DFT results

Calculations on the aluminum antimonide(110) surface (13.1 Å thick layer) with MACE-MPA-0+D3(BJ) (machine-learned potential) yield a surface energy of 0.7 J/m². Calculations on the Ni₃AgZn₄(010) surface (space group #65) (12.0 Å thick layer) with PBEsol yield a surface energy of 2.0 J/m². With PBEsol, we obtain for the L12 PtFe₃(111) surface (space group #221) (4.3 Å thick layer) (remark: doubtful: it includes the strain energy of another functional's geometry) a surface energy of 2.5 J/m². With MACE-MPA-0 (machine-learned potential), we obtain for the C49 titanium disilicide(001) surface (3.6 Å thick layer) a surface energy of 1.7 J/m². With PET-OMat-S (machine-learned potential), we obtain for the BaFe₂S₄(100) surface (space group #87) (7.3 Å thick layer) a surface energy of 0.2 J/m². Calculations on the In₂GaAl₂As₅(112̄0) surface (space group #160) (8.3 Å thick layer) with LDA (remark: doubtful: it includes the strain energy of another functional's geometry) yield a surface energy of 0.7 J/m². Calculations on the TaW₃Si₈(010) surface (space group #65) (3.9 Å thick layer) with PBE (remark: doubtful: it includes the strain energy of another functional's geometry) yield a surface energy of 2.3 J/m². Calculations on the SnSiO₄(010) surface (space group #65) (16.1 Å thick layer) with MACE-MPA-0+D3(BJ) (machine-learned potential) yield a surface energy of 1.5 J/m². With PBEsol, we obtain for the (100) surface of MnFeNi (space group I4mm) (3.6 Å film) a surface energy of 3.0 J/m². With PBE, we obtain for the gallium antimonide(100) surface (space group #119) (8.3 Å thick layer) a surface energy of 0.3 J/m². Calculations on the Pt₂GeSi(100) surface (space group #31) (5.5 Å thick layer) with LDA (remark: doubtful: it includes the strain energy of another functional's geometry) yield a surface energy of 1.7 J/m². Calculations on the Mo₅As₄(110) surface (space group #87) (13.5 Å thick layer) with PET-OMAD-S (machine-learned potential) yield a surface energy of 1.1 J/m². With BLYP, we obtain for the (11-20) surface of Pb5S4Se (space group R-3m) (8.6 Å film) (remark: doubtful: it includes the strain energy of another functional's geometry) a surface energy of 0.1 J/m². Calculations on the MnNiTe₂(101̄0) surface (space group #164) (13.9 Å thick layer) with PBEsol yield a surface energy of 0.5 J/m². Calculations on the Fe₂Co(100) surface (space group #69) (5.7 Å thick layer) with MEAM (force field) yield a surface energy of 2.4 J/m². Calculations on the RuNi(110) surface (space group #123) (10.9 Å thick layer) with r²SCAN yield a surface energy of 2.8 J/m².